Calculated properties

Calculations on an intermediate of the gas-phase ligand exchange Mo((CH3)3CN)2Cl2 + AlH3 → MoH((CH3)3CN)2Cl + AlH2Cl (on the singlet surface, new bonds made with the old ones still present) with ωB97X-D3(BJ) yield a Mo-Cl bond length (bond that breaks during the reaction) of 2.59 Å, a Mayer bond order of the reaction's scissile Mo–Cl bond of 0.46, an Al-H bond length (bond that breaks during the reaction) of 1.72 Å, a Mayer bond order of the reaction's scissile Al–H bond of 0.42, a Mo–H distance (bond formed in the reaction) of 1.81 Å and a Mo-H Mayer bond order (bond formed by the reaction) of 0.46.
With DFT-PBEsol, we obtain for AlN in the flat-layer P6_3/mmc-type hexagonal structure (planarity imposed), with In on 16.7% and Gd on 16.7% of cation sites (cell and ions relaxed to zero stress, single Al32In8Gd8N48 SQS cell) (remark: not checked against measurements) an a lattice parameter of 3.487 Å and a c lattice parameter of 4.528 Å.